diamond cubic silicon (#227), substitutional Te atom next to a substitutional Se atom, q = +1, S = 1/2, approximately C_3v symmetry by DD-PBE0 on HSE06 geometries (remark: probably depends on the cell's size; sensitive to the k-mesh) → spin population summed over all Se atoms 0.03 electrons, spin population summed over all Si atoms 0.96 electrons, spin population summed over all Te atoms 0.01 electrons